Calculated properties

At the HSE06 ΔSCF on r2SCAN+rVV10 geometries level, a surface Ti atom (bonded to 5 O, and to O of the adsorbate; 1.3 Å below the adsorbate-free surface's top heavy atom; one of 2 alike) beside reacted HCOOH (split into CHO2 (on Ti) and H (on O)) on pristine (110) facet of rutile-type TiO₂ (coverage 0.87 × 10¹⁴ cm⁻²) (remark: other products may be lower; less sure, as electrons probably drifted into a level that the hole pulls down; less sure for a transition metal in a compound) shows a ΔEB(Ti 2p3/2) relative to the substrate line of 0.25 eV.